Calculated properties

Q: What does r2SCAN meta-GGA give for Sr2Sb2O7 (Imma)?
A: The magnetic moment is 0.0 μB per atom.

Q: What does r2SCAN meta-GGA give for Li<sub>3</sub>CaB<sub>6</sub>C<sub>6</sub> (P-31m)?
A: The bulk modulus is 141 GPa.

Task: estimate the r2SCAN+U result for K3CuO2 (P41212).
Answer: volume 20 Å³ per atom

Task: estimate the AFQMC on the volume (with the RPA's size correction) result for TlAlTe<sub>2</sub> (I4/mcm).
Answer: volume by AFQMC 30.85 Å³ per atom, correction by AFQMC to the volume -3.7 % and bulk modulus by AFQMC 26 GPa